Q: What does rev-vdW-DF2 give for Ru(0001) with adsorbed CH3N(C)CH?
A: The net adsorbate charge (Bader partitioning of the electron density) is -0.65 e, the ΔWF on adsorption, 1.02 nm² per adsorbate is -0.90 eV and the highest harmonic vibrational frequency of the adsorbate is 3053 1/cm.

Task: estimate the ωB97M-V//PBE0-D3(BJ) result for the gas-phase reaction SiMe3(nBu) → SiMe3 + nBu.
Answer: BDE at 298 K 379.3 kJ mol⁻¹, reaction free energy at 298 K and 1 bar 321 kJ mol⁻¹, reaction free energy at 500 K and 1 bar 280 kJ mol⁻¹ and reaction free energy at 700 K and 1 bar 239 kJ mol⁻¹

Q: What does ωB97M-V//ωB97X-D3(BJ) give for gaseous IrH(CH3O)(acac) (acac: acetylacetonate)?
A: The S–T gap (E_triplet − E_singlet) is 12.4 kJ mol⁻¹.

Task: estimate the HSE06 result for NW2 (space group I4_1/amd, #141) (remark: not checked against measurements; the lattice has imaginary phonons at 295 K in one or more functionals).
Answer: Fermi surface area (both spin channels included) 34.1 Å⁻², mean Fermi velocity vF 6.45 ×10⁵ m/s and density of states at the Fermi level 0.418 states/(eV atom)

Task: estimate the RPBE on rescaled rev-vdW-DF2 geometries result for one Sb atom filling a monovacancy 2.4 Å beneath the Al(111) surface (remark: the same calculation in rev-vdW-DF2 missed its lab check on pure metals).
Answer: substitution energy of Sb for Al (Sb referenced to gas-phase SbH3 minus 3/2 H2, Al to solid Al) -0.02 eV and segregation energy ΔE_seg referenced to a like site 4.7 Å beneath the surface (negative values favour this site) -0.09 eV

Q: What does HSEsol give for Ru on Zn's site in wurtzite ZnO (space group P63mc) (in its lowest form at each charge) (remark: not checked against measurements)?
A: The lowest principal value of the elastic dipole tensor for q = +2, EF = E_VBM (positive = expansive) is 6.1 eV, the elastic dipole P_mid (intermediate eigenvalue, positive for outward expansion of the crystal), charge +2, EF = VBM is 11.5 eV and the P_max(q = +2, EF = E_VBM), largest eigenvalue of the elastic dipole tensor (positive = expansion) is 11.5 eV.

Task: estimate the HSE06 on r²SCAN geometries result for an extra K atom in amorphous Nb2O5 (Fermi level at mid-gap) (remark: not checked against measurements; a learned potential made the glass).
Answer: charge state with the lowest formation energy 1 e

Q: What does LDA give for cation-deficient rocksalt ZnO with 4.17% Sc and 2.08% compensating vacancies on the cation sublattice (zero pressure, one Zn45Sc2O48 SQS)?
A: The unit-cell dimension a is 4.217 Å.

Q: What does r²SCAN with HSE06 band edges give for erbium replacing carbon in 4H-SiC (2a site, CN = 4 (Si), d<sub>avg</sub> = 1.89 Å) (remark: such peaks were too low in GaN; this method missed its lab check on levels)?
A: The photoluminescence peak energy for radiative recombination of a valence-band hole with the defect in charge state -1 is 2.26 eV.

Task: estimate the r²SCAN+rVV10//rev-vdW-DF2 result for Hf(NH2)Cl(ads) → Hf(NH2)(ads) + Cl(ads) on HfN(100) with mixed Hf/N termination (remark: the same calculation in rev-vdW-DF2 missed its lab check; the program warned about an electronic state).
Answer: reaction barrier measured from the adsorbed reactant 1.19 eV

Q: What does r2SCAN give for a germanium-for-silicon substitution (Ge(Si)) in quartz (O2Si) (space group P3_221, #154) (defect charge of 0) (remark: such values missed their lab check)?
A: The initial-state O 1s BE shift vs. the perfect crystal (avg. of 4 atoms, 1.7 Å from defect center) is 0.22 eV, the initial-state O 1s BE shift vs. the perfect crystal (avg. of 4 atoms, 3.5 Å from defect center) is 0.05 eV, the initial-state O 1s BE shift vs. the perfect crystal (avg. of 2 atoms, 3.6 Å from defect center) is 0.02 eV and the O 1s EB(defective) − EB(pristine) in the initial-state picture for an atom 4.0 Å from the defect centre is 0.01 eV.

Q: What does a mean-field microkinetic model on optB88-vdW//rev-vdW-DF2 (worse than guessing on published processes) give for thermal ALD of NbSi2 on Si-terminated NbSi2(10-12) from NbBr5, then Si3H8 (doses: 10 Pa for 2 s then 100 Pa for 10 s, with 5 s purges) (remark: this model missed its lab check; some by-products' volatility is assumed; saturation is unsure, as dense layers rebuild the surface; no growth of NbSi2; that may be false, as this functional puts deposition too far uphill; the outcome rests on a by-product's vapour pressure, which is very unsure; the cycles swing, perhaps falsely, and their mean is taken)?
A: The net Nb gain per ALD cycle at a substrate temperature of 100 °C is 0.011 atoms/nm² and the net Si gain per ALD cycle at a substrate temperature of 100 °C is 0.021 atoms/nm².